DFT results

Q: What does PBEsol give for rhombohedral W$_{2}$Ta$_{5}$ (0001) (R-3m, no. 166) (t$_{film}$ = 19.5 Å)?
A: The E$_{surf}$ is 3.5 J/m2.

Task: estimate the r²SCAN result for a neutral W vacancy in SrW2O6 (C2/m) (27-atom cell).
Answer: theoretical largest gap near E$_{F}$ 3.955 eV and theoretical occupied-unoccupied gap 3.955 eV

Task: estimate the AM05 result for hexagonal In$_{3}$AuNi$_{2}$Y$_{3}$ (P-62m, no. 189) (remark: doubtful: it includes the strain energy of another functional's geometry).
Answer: ΔE$_{f}$ -0.5 eV atom⁻¹

Task: estimate the PBEsol result for As substituting for Se (next to 3 Ag, 1 Bi and 2 Sb) in Ag2BiSbSe4 (Imma) (1 in 16).
Answer: substitution energy 0.7 eV

Q: What does HSE06 give for the point defect Br$_\text{Cl}$ (site 3 of 3) in monoclinic PdPb$_{2}$Cl$_{6}$ (P2$_{1}$/c, no. 14) (Br doping level: 8.33%)?
A: The unit-cell parameter a is 9.560 Å, the cell parameter along the b axis is 6.687 Å, the c-axis length is 7.944 Å, the average distance from the dopant site to its 3 nearest neighbors is 2.991 Å and the ΔV/V (per-atom volumes) is 1.654 %.

Q: What does r²SCAN give for the point defect Ge$_\text{P}$ (next to 1 B) in monoclinic GaBPSb (Cm, no. 8) (substitution level 1/6)?
A: The substitution energy is 1.2 eV.

Q: What does PBEsol give for tetragonal MoNb$_{2}$ (001) (I4/mmm, no. 139) (t$_{film}$ = 4.9 Å)?
A: The DOS near E$_{F}$ (about ±0.2 eV) is 0.858 states/eV per atom.

Q: What does SOGGA give for W4Mo5 (I4/mmm)?
A: The theoretical band gap E$_{g}$ is 0.0 eV.

Q: What does WC give for the neutral point defect Vac$_\text{F}$ (site 2 of 3) in orthorhombic Sc$_{2}$CsF$_{7}$ (Cmmm, no. 65) (30-atom supercell)?
A: The total magnetization of the cell is 1 μB and the largest on-site spin moment is 0.401 μB.

Q: What does rVV10 give for a freestanding sheet of monoclinic GaIn$_{5}$Se$_{3}$S$_{3}$ (Cm, no. 8) (2-layer)?
A: The VBM depth below vacuum is 5.9 eV.

Q: What does PBEsol give for monoclinic CrMo$_{8}$W$_{2}$ (100) (C2/m, no. 12) (t$_{film}$ = 22.9 Å)?
A: The theoretical band gap E$_{g}$ is 0.0 eV.

Q: What does LAK give for the (11-20) surface of CdAlAsSe (R3m) (8.2 Å film)?
A: The CBM depth below vacuum is 3.6 eV.

Task: estimate the PBEsol result for hexagonal Nb$_{2}$SiC (P6$_{3}$/mmc, no. 194).
Answer: DOS near E$_{F}$ (about ±0.4 eV) 0.387 states/eV per atom

Q: What does PET-OMat-S (machine-learned potential) give for La3Pt2Si4 (C2/m)?
A: The ΔE$_{f}$ is -1.0 eV atom⁻¹.

Task: estimate the r²SCAN result for the neutral point defect Vac$_\text{Li}$ in rhombohedral TaSr$_{3}$LiO$_{6}$ (R-3c, no. 167) (44-atom supercell).
Answer: average outward breathing displacement of the defect's nearest neighbours 0.104 Å and largest host-atom relaxation distance 0.159 Å

Q: What does HSE06 give for 4H-Ge (P63/mmc)?
A: The theoretical largest gap near E$_{F}$ is 0.618 eV and the theoretical occupied-unoccupied gap is 0.618 eV.

Task: estimate the r²SCAN result for SrPb3Ti4O12 (Amm2).
Answer: unit-cell parameter a 7.732 Å, cell parameter along the b axis 7.717 Å and c-axis length 8.635 Å

Task: estimate the PBEsol result for trigonal Ni$_{5}$Co$_{3}$Ru$_{2}$ (P3m1, no. 156).
Answer: DOS near E$_{F}$ (about ±0.4 eV) 1.270 states/eV per atom, spin polarisation near the Fermi level -37.87 % and largest on-site spin moment 1.774 μB

Task: estimate the rev-vdW-DF2 result for a freestanding sheet of monoclinic Ga$_{6}$Te$_{4}$SeS (Cm, no. 8) (layer count 1) (remark: doubtful: it includes the strain energy of another functional's geometry).
Answer: ΔE$_{f}$ -0.4 eV atom⁻¹

Task: estimate the PBEsol result for hexagonal AlGaBa (P-6m2, no. 187).
Answer: DOS near E$_{F}$ (about ±0.2 eV) 0.716 states/eV per atom, mean Fermi speed 2.764 10⁵ m/s, polycrystalline shear modulus in the Voigt-Reuss-Hill approximation 25.76 GPa, E$_{VRH}$ 63.53 GPa, stiffness matrix element C11 82.79 GPa and stiffness matrix element C12 32.40 GPa

Task: estimate the r²SCAN result for monoclinic LaAs$_{2}$ (010) (P2$_{1}$/c, no. 14) (t$_{film}$ = 6.8 Å).
Answer: work function φ 4.2 eV

Q: What does r²SCAN give for Ge3Si3C2 (Pm)?
A: The average nearest-neighbor distance for germanium atoms is 2.071 Å.

Task: estimate the PET-OMat-S (machine-learned potential) result for tetragonal Zn$_{3}$Pt$_{2}$Rh (101) (P4/mmm, no. 123) (t$_{film}$ = 11.4 Å).
Answer: E$_{surf}$ 1.7 J/m2

Q: What does r²SCAN give for the point defect Cd$_\text{Zn}$ in orthorhombic ZnPtSr (Pnma, no. 62) (Cd doping level: 25%)?
A: The DOS near E$_{F}$ (about ±0.4 eV) is 0.333 states/eV per atom.

Q: What does PBEsol give for Ta4Ir5Zn (P4/mmm)?
A: The DOS near E$_{F}$ (about ±0.4 eV) is 0.713 states/eV per atom.

Q: What does HSE06 give for monoclinic Sn$_{2}$Pb$_{2}$SeTe$_{2}$S (Pm, no. 6)?
A: The theoretical band gap E$_{g}$ is 0.3 eV.

Task: estimate the r2SCAN+D3(BJ) result for monoclinic Hf$_{2}$SeS$_{3}$ (Pm, no. 6).
Answer: bulk elastic modulus 36 GPa

Q: What does r²SCAN give for orthorhombic SnAg$_{6}$Au$_{5}$ (001) (Immm, no. 71) (t$_{film}$ = 6.1 Å) (remark: doubtful)?
A: The DOS near E$_{F}$ (about ±0.2 eV) is 0.324 states/eV per atom.

Q: What does LDA give for orthorhombic Ni$_{2}$CaP$_{4}$ (100) (Fddd, no. 70) (t$_{film}$ = 6.4 Å) (remark: doubtful: it includes the strain energy of another functional's geometry)?
A: The E$_{surf}$ is 1.1 J/m2.

Q: What does PBEsol give for trigonal Al$_{3}$InN$_{2}$As$_{2}$ (11-20) (P3m1, no. 156) (t$_{film}$ = 5.5 Å)?
A: The CBM depth below vacuum is 4.6 eV.

Task: estimate the PBEsol result for orthorhombic BaHOBr (010) (Pnma, no. 62) (t$_{film}$ = 4.3 Å).
Answer: CBM depth below vacuum 2.1 eV

Q: What does PBEsol give for the neutral point defect Vac$_\text{Sb}$ in orthorhombic Ir$_{2}$La$_{5}$Sb (Fmmm, no. 69) (32-atom supercell)?
A: The DOS near E$_{F}$ (about ±0.4 eV) is 0.951 states/eV per atom.